First-principles data

| formula | space group | system | method | remark | work function [eV] | observed |
|---|---|---|---|---|---|---|
| AlB2-type HfB<sub>2</sub> (10-11) | - | 19.2 Å film | HSE03 | - | 4.30 | HfB2 (P6/mmm): work function 3.6 eV (298 K) |
| NiAuSnSb | P3m1 | (11-20) surface, 8.2 Å film | optB86b-vdW | - | 4.77 | - |
| orthorhombic TaPt<sub>2</sub>Ni (100) | Pmmn | 8.8 Å film | DFT-HSE06 | - | 4.97 | - |
| MoCu | P4/mmm | (110) surface, 9.1 Å film | r²SCAN+rVV10 | - | 4.37 | - |
| monoclinic Zr<sub>2</sub>PtGe (010) | P2<sub>1</sub>/m | 7.8 Å film | r²SCAN+SOC | - | 3.83 | - |
| rhombohedral Y<sub>2</sub>Pt<sub>6</sub>P (0001) | R-3m | 17.0 Å film | DFT-r2SCAN | - | 4.74 | - |
| tetragonal UOSe (100) | P4/nmm | 3.8 Å film | DFT-r2SCAN | doubtful | 4.54 | - |
| ZnIn<sub>2</sub>S<sub>4</sub> | - | Pb<sub>In</sub> (4-fold site) in a sheet, 1 in 8 | r²SCAN+rVV10 | doubtful | 5.91 | - |